DFT results

ordered Ge0.75Si0.25O2 (C2), +0.8% biaxial strain parallel to (010)
functional: DFT-r2SCAN
orientationally averaged effective hole mass (harmonic average): 2.967 m_0

CdAu4K2S4 (Ibam), +1.5% biaxial strain parallel to (010)
functional: DFT-PBE
orientationally averaged effective hole mass (harmonic average): 1.583 m_0

AlGaScN3 (I4mm), -1% biaxial strain parallel to (001)
functional: revPBE
orientationally averaged effective hole mass (harmonic average): 0.323 m_0
strain-induced change in total energy: 2.490 meV/atom
mean biaxial stress (tension positive): -3.611 GPa

GaSc5N6 (C2/m)
functional: DFT-r2SCAN
orientationally averaged effective hole mass (harmonic average): 0.378 m_0

ordered W0.25Mo0.75S2 (Imm2), +2% biaxial strain parallel to (010)
functional: GFN1-xTB (tight binding)
orientationally averaged effective hole mass (harmonic average): 1.173 m_0

TiSc2SiO7 (Cm), +1% [100] uniaxial strain
functional: DFT-PBEsol
remark: doubtful
orientationally averaged effective hole mass (harmonic average): 5.284 m_0

HfSnO3 (R-3), -3% biaxial strain parallel to (0001)
functional: r2SCAN+rVV10
orientationally averaged effective hole mass (harmonic average): 0.480 m_0
strain-induced change in total energy: 22.25 meV/atom
mean biaxial stress (tension positive): -7.080 GPa

ordered Ga0.75Al0.25P0.75As0.25 (Cm), -1.5% biaxial strain parallel to (010)
functional: DFT-PBE
remark: doubtful: the result may have an error that comes from the set-up or the analysis
orientationally averaged effective hole mass (harmonic average): 0.224 m_0

SbAsNb2O8 (P1)
functional: DFT-PBEsol
orientationally averaged effective hole mass (harmonic average): 1.015 m_0

ordered Mg0.75Zn0.25Se (P-43m)
functional: DFT-r2SCAN
orientationally averaged effective hole mass (harmonic average): 0.489 m_0
G_Hill: 19.75 GPa
Young's modulus E in the Hill approximation: 52.71 GPa
C11: 68.48 GPa
C12: 45.29 GPa

cubic perovskite lead metastannate
functional: DFT-PBEsol
remark: doubtful
orientationally averaged effective hole mass (harmonic average): 1.424 m_0

ordered CuAlS1.5Se0.5 (C2)
functional: DFT-PBEsol
orientationally averaged effective hole mass (harmonic average): 0.530 m_0

GaMg6LiO8 (P4/mmm), +2% [110] uniaxial strain
functional: DFT-PBE
remark: doubtful
orientationally averaged effective hole mass (harmonic average): 1.460 m_0

ordered Al0.25In0.75N (Cm), -2.25% biaxial strain parallel to (010)
functional: DFT-r2SCAN
orientationally averaged effective hole mass (harmonic average): 1.461 m_0
strain-induced change in total energy: 12.49 meV/atom
mean biaxial stress (tension positive): -6.022 GPa

aluminum niobate (P-4m2), keeping the ScNbO4 lattice
functional: DFT-PBE
orientationally averaged effective hole mass (harmonic average): 1.014 m_0

SnHf2Sr3O9 (P4/mmm), shear strain of +3.6% between the [110] and [001] directions
functional: RPBE
orientationally averaged effective hole mass (harmonic average): 1.377 m_0

MgZn4O5 (C2/m), -0.5% biaxial strain in the (001) plane
functional: r2SCAN+D4
remark: doubtful
orientationally averaged effective hole mass (harmonic average): 0.886 m_0

ordered W0.5Mo0.5S1.5Se0.5, 2D form, -1.6% in-plane uniaxial strain perpendicular to the shortest lattice vector
functional: DFT-r2SCAN
orientationally averaged effective hole mass (harmonic average): 0.493 m_0
strain-induced change in total energy: 3.396 meV/atom
uniaxial stress (tension positive): -2.216 N/m

BiPS4 (Cmcm)
functional: DFT (LDA)
orientationally averaged effective hole mass (harmonic average): 1.142 m_0

Na2HgO2 (I4/mmm), +2.4% biaxial strain in the (001) plane
functional: GLLB-SC
remark: doubtful
orientationally averaged effective hole mass (harmonic average): 3.092 m_0

MgCdSn2O6 (R3), -1% biaxial strain in the (0001) plane
functional: DFT-PBE
orientationally averaged effective hole mass (harmonic average): 2.265 m_0
strain-induced change in total energy: 2.740 meV/atom
mean biaxial stress (tension positive): -3.228 GPa

InPO3 (R3m)
functional: optB88-vdW
orientationally averaged effective hole mass (harmonic average): 0.763 m_0

Pb6SeTe5 (P-3m1), [11-20] axis strained by +2%, remaining dimensions unchanged
functional: DFT-r2SCAN
remark: doubtful
orientationally averaged effective hole mass (harmonic average): 0.136 m_0

ZrHf2SiO8 (Cmmm)
functional: DFT-r2SCAN
orientationally averaged effective hole mass (harmonic average): 2.248 m_0

M'-yttrium tantalate (P2/c), -3% biaxial strain parallel to (100)
functional: DFT-PBEsol
orientationally averaged effective hole mass (harmonic average): 1.742 m_0
strain-induced change in total energy: 20.61 meV/atom
mean biaxial stress (tension positive): -9.102 GPa

arsenic selenide (C2/m)
functional: revPBE+D3(BJ)
orientationally averaged effective hole mass (harmonic average): 0.199 m_0

Pb2SeSO6 (Pm)
functional: DFT-PBE
orientationally averaged effective hole mass (harmonic average): 2.043 m_0

In2GeSiO7 (Cm), -1.2% biaxial strain parallel to (010)
functional: DFT-PBE
remark: doubtful
orientationally averaged effective hole mass (harmonic average): 1.873 m_0

HfZrTi2O8 (I-4m2)
functional: DFT-PBE
orientationally averaged effective hole mass (harmonic average): 3.323 m_0

HfSi3O8 (P2), -1.5% biaxial strain in the (001) plane
functional: DFT-PBE
remark: doubtful
orientationally averaged effective hole mass (harmonic average): 1.814 m_0
strain-induced change in total energy: 6.904 meV/atom

calcite-type sodium nitrate, +1.5% biaxial strain parallel to (11-20)
functional: DFT-PBE
remark: doubtful
orientationally averaged effective hole mass (harmonic average): 7.081 m_0

aluminium chloride (C2/m), -2.4% biaxial strain parallel to (001)
functional: PBE+D3
orientationally averaged effective hole mass (harmonic average): 1.548 m_0
strain-induced change in total energy: 8.587 meV/atom
mean biaxial stress (tension positive): -2.663 GPa